Q: What does DFT (r2SCAN) give for rhombohedral Y2Rh5B2 [R-3m, #166] (no spin)?
A: The cell volume per atom is 15 Å³/atom.

Q: What does a learned potential, quasi-harmonic to first order, on a structure that the potential relaxed and DFT didn't give for Cu3Au-type Zr3In?
A: The αL (directional avg., 300 K, ML potential) is 8.5 ×10⁻⁶ K⁻¹, the mean αL (ML potential, 300–1000 K) is 8.8 ×10⁻⁶ K⁻¹, the average Grüneisen parameter at 300 K from a machine-learning potential is 1.46, the thermal pressure coefficient at 300 K from a machine-learning potential is 2.65 MPa/K, the linear thermal expansion coefficient along the a axis at 300 K from a machine-learning potential is 8.5 ×10⁻⁶ K⁻¹ and the linear thermal expansion coefficient along the b axis at 300 K from a machine-learned potential is 8.5 ×10⁻⁶ K⁻¹.

Task: estimate the DFT (r2SCAN) result for hexagonal ScNi3B2 [P6_222, #180].
Answer: bulk modulus 219 GPa

Task: estimate the r2SCAN+U result for orthorhombic LiVO(AsO4) [Cmme, #67] (remark: the magnetic order is undecided).
Answer: magnetic moment per atom 0.1 Bohr magnetons per atom

Task: estimate the DFT (r2SCAN) result for trigonal LiMnWCl6 [P312, #149].
Answer: formation energy from the elements -1.4 eV atom⁻¹

Task: estimate the r2SCAN+U result for orthorhombic Li5Fe3O8 [Cmm2, #35].
Answer: mass per unit volume 3.24 g/cm3 and energy above the convex hull of competing phases 92 meV/atom

Task: estimate the DFT (r2SCAN) result for Eu3ZnN [Pm-3m].
Answer: max. atomic moment 6.66 Bohr magnetons, saturation magnetisation μ_0M_s 2.08 T, magnitude of the spin polarization at the Fermi level 78 % and ferromagnetic stabilization energy relative to the lowest competing magnetic order 29 meV per magnetic atom

Task: estimate the the Hubbard-I limit (on PBEsol, with multiplets scaled as the lanthanides' are) result for orthorhombic UWC2 [Pnma, #62].
Answer: valency of the f-element ion within the Hubbard-I approximation 4 and Hubbard-I excitation energy for fⁿ → fⁿ⁺¹ + valence-band hole 1.1 eV

Task: estimate the DFT (r2SCAN) result for V2O5 [Cmcm].
Answer: electronic part of the relative permittivity at the r²SCAN level 4.10
When V2O5 (Pmmn) is measured, the electronic permittivity is 4.

Q: What does r2SCAN+rVV10 give for monoclinic IrSiS [P2_1/c, #14]?
A: The mass per unit volume is 8.95 g/cm3, the energy above the convex hull of competing phases is 73 meV/atom and the cohesive energy is 5.81 eV atom⁻¹.

Task: estimate the DFT (r2SCAN) result for orthorhombic CsKFe2O4 [C222_1, #20].
Answer: computed minimum direct energy gap 2.78 eV

Q: What does DFT (r2SCAN) give for orthorhombic Fe5CoGa2 [Amm2, #38]?
A: The formation energy from the elements is -0.1 eV atom⁻¹.